DFT results

SiGe3O8 (P3) | AM05 (remark: doubtful: it includes the strain energy of another functional's geometry) | mixing energy relative to SiO2 and GeO2 in the P6322 structure: 6.276 meV/atom
Si3GeO8 (P3) | WC (remark: doubtful: it includes the strain energy of another functional's geometry) | mixing energy relative to SiO2 and GeO2 in the P6322 structure: 6.396 meV/atom
ordered Si0.5Ge0.5O2 (P63, no. 173) | DFT-r2SCAN (remark: doubtful: the cell and its end members may not have kept one structure) | mixing energy relative to SiO2 and GeO2 in the P6322 structure: 9.935 meV/atom